{"formula": "amorphous In-Zn oxide (In:Zn = 2:1)", "case": "O atom (neighbours In at 2.08 Å (which has 5 O), In at 2.12 Å (6 O), In at 2.18 Å (6 O)), defect-free, quenched sample 8, 1 eV broadening, energy scale calibrated to ZnO's measured peak", "xc": "r2SCAN with a full core hole", "remark": "not checked against measurements; a learned potential made the glass", "O K-edge XANES peak height (absolute cross section, peak 1 of 2) [Mb]": 0.97, "σ_peak (O K-edge, 2nd of 2 peaks) [Mb]": 0.68}
{"formula": "the reaction MoO2Br2* → MoO2Br* + Br* on Mo(110) precovered with 23.2 B per nm²", "case": "1.12 nm² cell", "xc": "harmonic transition-state theory on rev-vdW-DF2", "remark": "this method missed its lab check on clean surfaces' barriers; a ligand has nearly left the adsorbed molecule; the saddle has no imaginary mode on a rigid slab; may be too fast, as any rise to the separated fragments isn't counted", "log10 of the forward rate constant in s⁻¹ at 200 °C": 11.9, "log10 of the forward rate constant in s⁻¹ at 300 °C": 12.0, "log10 of the forward rate constant in s⁻¹ at 400 °C": 12.0}
{"formula": "aqueous [Mn(CH2N5)2(H2O)4]", "case": "octahedral, sextet, ligand bound by 2 ring N; ligand, in any protonation state: 5-aminotetrazolate", "xc": "B3LYP-D4/C-PCM with no outer waters", "max. harmonic vib. freq. [1/cm]": 3832}
{"formula": "4H-SiC (11-20), clean", "case": "surface C atom (bonded to 3 Si, and to B of the adsorbate; 0.1 Å above the adsorbate-free surface's top heavy atom) beside reacted BCl3 (split into BCl2 (on C and Si) and Cl (on Si)), adsorption density 0.93 nm⁻²", "xc": "r2SCAN on r2SCAN+rVV10 geometries", "remark": "other products may be lower", "ground-state Bader charge of C [e]": -2.65, "Bader atomic charge q(C) in the core-hole final state, hole charge counted [e]": -2.35}